DFT results

Crystal  Space group  System  Method  VBM depth below vacuum [eV]
RbHgBiBr6  P312  (11-20) surface, 11.0 Å film  HSE06 hybrid DFT  7.37
lanthanum orthovanadate (LaVO4)  I41/a  (001) surface plane, film thickness 14.8 Å  SCAN+rVV10  7.13
LuKO2  R-3m  (11-20) surface plane, film thickness 8.4 Å  GAM  3.57
BiLaO4  C2/c  (001) surface plane, film thickness 10.3 Å  BLYP  5.54